Computed values

compound  space group  case  method  remark  result
WVNb  P-3m1  +1.8% shear strain between [0001] and [1-100]  HSE  -  D(E) averaged from about 0.2 eV below to about 0.2 eV above E_F 0.840 states/eV per atom; E_strain 0.818 meV per atom; shear stress σ_s 0.671 GPa
gupeiite (Fe3Si)  -  -3.6% uniaxial strain along [110], other dimensions held  r²SCAN  doubtful  E_strain 15.66 meV per atom
MnCoF6  R-3  -  GGA-PBEsol  not the ground state  incompressibility 30 GPa
AgCu2GaS4  I-42m  -  r²SCAN  -  V/N 19.2 Å³ per atom